compound & case & method & Ge-O distance at the transition state (a bond that the reaction forms) [Å] & O-H distance at the transition state (a bond that the reaction forms) [Å] & Ge-H distance at the transition state (a bond that the reaction forms) [Å] & O-H distance at the transition state (a bond that the reaction breaks, shorter of two) [Å] & O-H distance at the transition state (a bond that the reaction breaks, longer of two) [Å] & TS bond distance of the Ge–Ge bond cleaved in the reaction [Å] \\
\hline
slab of Ge(110) whose top-layer atoms are each capped with one H & etch step (*Ge)(*GeH)2GeH + H2O(g) + H2O(g) → (*Ge)(*GeH)GeH(OH) + *GeH2 + H2O(g) (H2O breaking the Ge-Ge chain bond, with a second H2O as the proton's relay), lateral cell size: 1.36 nm² & r²SCAN+rVV10 & 1.88 & 1.09 & 1.95 & 1.14 & 1.39 & 3.71 \\